Ca2O(SO4) (space group C2/m) | r²SCAN (remark: has imaginary modes; without LO-TO splitting) | highest phonon wavenumber at q = 0 (without LO–TO splitting) 1173 cm⁻¹
HgCd2S3 (space group Cc) | HSE06 + spin-orbit coupling | intrinsic electron or hole concentration at 900 K 3e+15 per cm³